With DFT (PBEsol), we obtain for Sc3PtGa2Al3 (space group #189) a DOS near EF (about ±0.2 eV) of 0.272 states/eV per atom, a G_VRH of 79.83 GPa, a VRH Young's modulus of 192.8 GPa, a C11 of 199.9 GPa, a C12 of 50.57 GPa and a C13 of 72.14 GPa.

With MACE-MPA-0 (machine-learned potential), we obtain for Y2PdGa (space group Fm-3m) a bulk elastic modulus of 75 GPa.

Calculations on a thin film exposing the (101) face of TiBi2 (about 9 Å thick, with Pb for the outermost Bi) with mBEEF yield a calculated VBM–CBM gap of 0.00 eV.

With DFT (PBEsol), we obtain for V_Pd^0 (4-fold site) in Y2Pd3RhGe4 (space group #115) (40-atom cell) a DOS near EF (about ±0.4 eV) of 0.505 states/eV per atom.

Calculations on Sc2Pd3Al (space group #164) with HSE06 hybrid DFT yield a DOS near EF (about ±0.4 eV) of 0.428 states/eV per atom.

Calculations on Au substituting for Te in TeO3 (space group R-3c) (25% Au) with DFT (PBEsol) yield a net spin magnetic moment per cell of 1 Bohr magnetons and a largest atomic spin magnetic moment of 0.118 Bohr magnetons.

With PBEsol+D3(BJ), we obtain for Mg6Se4TeS (space group Cm) a V/N of 26.3 A^3/atom.

With optB88-vdW, we obtain for the (010) facet of Hf2RuSi2 (space group #12) (8.0 Å film) a DOS near EF (about ±0.2 eV) of 0.818 states/eV per atom.

Calculations on the (010) facet of Al2BiSbO8 (space group #65) (9.8 Å film) with DFT (PBEsol) yield a VBM depth below vacuum of 7.54 eV.

Calculations on BaAl2Ge2 (space group #69) with DFT (PBEsol) yield a DOS near EF (about ±0.4 eV) of 0.243 states/eV per atom, a G_VRH of 27.45 GPa, a VRH Young's modulus of 69.60 GPa, a polycrystalline Poisson's ratio ν (Hill average) of 0.268, an isotropic aggregate VP of 4.188 km/s and a transverse sound velocity vt of the polycrystalline aggregate of 2.359 km/s.

With HSE06 hybrid DFT, we obtain for V_Zn^0 in Zr3AgZn2 (space group #123) (24-atom cell) a DOS near EF (about ±0.4 eV) of 0.631 states/eV per atom.

With HSE06 hybrid DFT, we obtain for InAl4PSb4 (space group #82) a calculated Eg (direct) of 2.012 eV.